formula & space group & system & theory & remark & result \\
\hline
In₂AlGa₅P₆Sb₂ & Pm, #6 & - & DFT (PBEsol) & - & volume 23.5 Å^3/atom \\
LaRhAl2 & Cmcm & - & r2SCAN+SOC & - & E_form -0.84 eV per atom \\
Cu3VS3Te & R3m & As substituting for Te, 1 in 4 & DFT (LDA) & doubtful: it includes the strain energy of another functional's geometry & ΔE_sub 1.04 eV \\
In3TiSn2O6 & C2/m & - & MACE-MPA-0 (machine-learned potential) & - & volume 16.1 Å^3/atom \\